{"formula": "wurtzite AlN", "sg": "P63mc", "case": "Mg on Al's site next to interstitial H, charge 0, Cs symmetry, local vibrational mode: the highest of 3, mainly a stretch of N-H", "xc": "RPBE at r2SCAN's lattice", "harmonic frequency ω [cm⁻¹]": 3143}
{"formula": "zinc-blende InP", "sg": "F-43m", "case": "Mg on In's site next to P on In's site, charge +1, Cs symmetry, local vibrational mode: the 4th highest of 12 found about its light atoms", "xc": "r²SCAN", "remark": "further local modes may be missing", "harmonic frequency ω [cm⁻¹]": 376}
{"formula": "Q³ α-cristobalite SiO₂(101) surface (4.9 SiOH nm⁻²)", "case": "loss peak (mostly the O-H stretch of OH bonded to Hf and Si) in the infrared difference spectrum (after less before, reacting groups only, field normal to the surface, 20 cm-1 line width) of the step O-Hf(OMe)3* + H2O → O-Hf(OH)(OMe)2* + MeOH (earlier: Hf(OMe)4 monomer binds at O-H and loses OMe as MeOH), lateral cell size 1.6 nm²", "xc": "r2SCAN+rVV10", "remark": "such values missed their lab check in r2SCAN+rVV10; the product may have lower forms", "harmonic frequency ω [cm⁻¹]": 3681}
{"formula": "otherwise H-saturated Si(111) surface", "case": "band of the twist of SiH2 bonded to Cl and Si (one mode per cell) at the reacting site after the step SiH2Cl2(g) → SiH2Cl* + Cl* (at two neighbouring top atoms (bare Si and bare Si)), lateral cell size 1.2 nm²", "xc": "rev-vdW-DF2", "remark": "the product may have lower forms", "harmonic frequency ω [cm⁻¹]": 664}
{"formula": "GaAs(110), with one OH on each top Ga and one H on each top As", "case": "band of the O-H stretch of weakly hydrogen-bonded OH bonded to Ga (one mode per cell) at the reacting site after the step O-H* + MoO2Cl2 → O-MoO2Cl* + HCl, 1.4 nm² cell", "xc": "r2SCAN+rVV10", "remark": "the product may have lower forms", "harmonic frequency ω [cm⁻¹]": 3709, "harmonic frequency of the deuterated isotopologue (D replacing H) [cm⁻¹]": 2700}
{"formula": "adsorbate-free W(110)", "case": "band of the antisymmetric Mo-F stretch of F bonded to Mo and W (mixed with the W-F stretch of F bonded to Mo and W; 2 modes per cell) at the reacting site after the step MoF6 → MoF5* + F*, lateral cell size 1.1 nm²", "xc": "PBEsol", "remark": "such values missed their lab check in r2SCAN+rVV10; the product may have lower forms", "harmonic band position averaged over modes with intensities as weights [cm⁻¹]": 490}
{"formula": "cubic Y₂O₃", "case": "aluminum–oxygen defect pair (Al_Y–Oᵢ), charge +2, C1 symmetry, local vibrational mode: the 2nd highest of 3", "xc": "PBEsol at r2SCAN's lattice", "remark": "its lab check passed, but had no case like this", "harmonic frequency ω [cm⁻¹]": 643}
{"formula": "adsorbate-free Ir(111)", "case": "band of the C-H stretch of CH3 bonded to N (mixed with the antisymmetric C-H stretch of CH3 bonded to N; the higher in wavenumber of 2 such; 3 modes per cell) at the reacting site after the step Ti(NMe2)4 → Ti(NMe2)3* + NMe2*, lateral cell size 1.0 nm²", "xc": "PBEsol", "remark": "such values missed their lab check in r2SCAN+rVV10; the product may have lower forms", "harmonic band position averaged over modes with intensities as weights [cm⁻¹]": 2919}
{"formula": "adsorbate-free Mo(110)", "case": "band of the umbrella of CH3 bonded to Si (one mode per cell) at the reacting site before the step F* + SiMe3* → SiMe3F (earlier: SiMe3F dissociates at its bond to F), lateral cell size 1.1 nm²", "xc": "PBEsol", "remark": "such values missed their lab check in r2SCAN+rVV10", "harmonic frequency ω [cm⁻¹]": 1179}
{"formula": "monoclinic HfO₂", "case": "sulfur–tin defect pair (SO–SnHf), charge +4, at a 3-fold site of O, C1 symmetry, local vibrational mode: the 2nd highest of 2, mainly a stretch of O-S", "xc": "PBEsol at r2SCAN's lattice", "remark": "its lab check passed, but had no case like this", "harmonic frequency ω [cm⁻¹]": 852}
{"formula": "amorphous InGaZnO₄ with a surface OH density of 6.9 nm⁻²", "case": "loss peak (mostly the C-C stretch of CH3 bonded to C) in the infrared difference spectrum (after less before, reacting groups only, field normal to the surface, 20 cm-1 line width) of the step O-H* + O-SiH2(NHtBu)* → (O)2SiH2* + tBuNH2 (earlier: SiH2(NHtBu)2 binds at O-H and loses NHtBu as tBuNH2), lateral cell size 1.2 nm²", "xc": "r2SCAN+rVV10", "remark": "such values missed their lab check in r2SCAN+rVV10; one small patch, and a learned potential made the glass; the product may have lower forms", "harmonic frequency ω [cm⁻¹]": 1240}
{"formula": "wurtzite GaN", "sg": "P6₃mc, No. 186", "case": "cadmium–sulfur defect pair (CdGa–SN), charge 0, Cs symmetry, local vibrational mode: the 2nd highest of 3, in a phonon gap", "xc": "RPBE at r2SCAN's lattice", "remark": "its lab check passed, but had no case like this", "harmonic frequency ω [cm⁻¹]": 416}
{"formula": "Ru(0001) with 0.25 ML of O in hcp hollows, (2×2)", "case": "band of the rock of CH3 bonded to In (4 modes per cell) at the reacting site after the step InMe3 → InMe2* + Me*, lateral cell size 1.0 nm²", "xc": "r2SCAN+rVV10", "remark": "such values missed their lab check in r2SCAN+rVV10; the product may have lower forms", "harmonic band position averaged over modes with intensities as weights [cm⁻¹]": 754, "harmonic frequency of the deuterated isotopologue (D replacing H) [cm⁻¹]": 583}
{"formula": "bare (0001) surface of α-Al₂O₃", "case": "band of the symmetric N-C stretch of CH3 bonded to N (mixed with the rock of CH3 bonded to N; the higher in wavenumber of 2 such; one mode per cell) at the reacting site after the step SiMe2(NMe2)2 → SiMe2(NMe2)* + NMe2*, lateral cell size 1.4 nm²", "xc": "r2SCAN+rVV10", "remark": "such values missed their lab check in r2SCAN+rVV10; other bonds also changed, which the equation doesn't show; the product may have lower forms", "harmonic frequency ω [cm⁻¹]": 1001, "harmonic frequency of the deuterated isotopologue (D replacing H) [cm⁻¹]": 854}
{"formula": "(0001) surface of β-Si₃N₄ bearing 6.0 NH₂ and 6.0 NH per square nanometer", "case": "band of the skeletal bend at Ru bonded to six C and N (mixed with the skeletal bend at C bonded to O and Ru; skeletal bend at CH bonded to two C and Ru; one mode per cell) at the reacting site after the step Ru(chd)(CO)3 → Ru(chd)(CO)2* + CO (chd = 1,3-cyclohexadiene), lateral cell size 1.5 nm²", "xc": "r2SCAN+rVV10", "remark": "such values missed their lab check in r2SCAN+rVV10; the product may have lower forms; less sure, as it couples to atoms that were held", "harmonic frequency ω [cm⁻¹]": 631}
{"formula": "adsorbate-free Cu(100)", "case": "band of the umbrella of CH3 bonded to N (mixed with the antisymmetric deformation of CH3 bonded to Si; 2 modes per cell) at the reacting site after the step SiMe3(NMe2) → SiMe3* + NMe2*, lateral cell size 1.0 nm²", "xc": "rev-vdW-DF2", "remark": "such values missed their lab check in r2SCAN+rVV10; the product may have lower forms", "harmonic band position averaged over modes with intensities as weights [cm⁻¹]": 1379}
{"formula": "adsorbate-free Rh(111)", "case": "band of the bend of SiH bonded to three Rh (2 modes per cell) at the reacting site before the step SiH3* → SiH2* + H* (earlier: SiH4 dissociates at its bond to H), lateral cell size 1.0 nm²", "xc": "r2SCAN+rVV10", "remark": "such values missed their lab check in r2SCAN+rVV10; two H had left the Si atom beforehand, which the equation doesn't show", "harmonic band position averaged over modes with intensities as weights [cm⁻¹]": 518, "harmonic frequency of the deuterated isotopologue (D replacing H) [cm⁻¹]": 380}
{"formula": "Ge(111), with one H on each top Ge atom", "case": "gain peak (mostly the symmetric C-H stretch of CH3 bonded to N) in the infrared difference spectrum (after less before, reacting groups only, field normal to the surface, 20 cm-1 line width) of the step Ge-H* + Hf(NMe2)4 → Ge-Hf(NMe2)3* + HNMe2, 1.2 nm² cell", "xc": "r2SCAN+rVV10", "remark": "the product may have lower forms", "harmonic frequency ω [cm⁻¹]": 2953}
{"formula": "MgO (magnesium oxide)", "sg": "Fm-3m, No. 225", "case": "boron–vacancy defect pair (BMg–VMg), charge -1, Cs symmetry, local vibrational mode: the highest of 4", "xc": "HSE06 at r2SCAN's lattice", "remark": "its lab check passed, but had no case like this", "harmonic frequency ω [cm⁻¹]": 1274}